- glassy InGaZnO4, Zn atom (neighbours O at 1.94, 2.00 and 2.00 Å; H at 1.61 Å; nearest metal Ga at 2.81 Å; 1.61 Å from the defect) at an O vacancy holding one H (charge -1; as H on metal; the missing O was bonded to 1 In, 1 Ga and 1 Zn; nearest metals In at 1.6 Å, Ga at 1.7 Å, Zn at 2.5 Å, Zn at 2.7 Å and Ga at 3.7 Å): r2SCAN ΔSCF (remark: not checked against measurements; a learned potential made the glass; metals trap two of the electrons, and in HSE06 such forms are almost never as stable as charge +1; without the cell's charged background, about 0.2 eV higher per unit of positive charge) core-electron binding energy shift ΔCEBE of Zn 2p from the Zn mean in the defect-free film 0.26 eV